crystal & system & theory & remark & core-level C 1s binding energy (from the vacuum level of the adsorbate-free surface, calibrated to one measured line) [eV] \\
\hline
α-cristobalite SiO$_2$(101) surface with 4.9 single silanol groups per nm² & C atom (bonded to H, 2 C and Y; one of 15 alike) of intact adsorbed YCp3, at a coverage of 0.61/nm² & HSE06 ΔSCF on r2SCAN+rVV10 geometries & its lab check passed, but had no case like this & 289.15 \\